Calculated properties

According to PBEsol, RuCoIrTiSi8 in Pmm2 has a N(E) within ~0.4 eV of EF of 0.283 states/eV per atom.